monoclinic zirconium dioxide (P21/c), Nb–vacancy defect pair (Nb_Zr–v_O), charge 0, spin 1/2, on the O site with 4 Zr at a mean 2.21 Å, about C1 symmetry, nucleus: Zr with 7 O at 2.05 to 2.27 Å, 3.57 Å from the atom with the most spin; r²SCAN on HSE06 geometries (remark: hardly checked against measurements for such a metal; the isotropic part lacks core polarization; in a test radical the isotropic part was over 25% off the all-electron value); ⁹¹Zr anisotropic hyperfine coupling constant b (A∥ = a + 2b): -0.35 MHz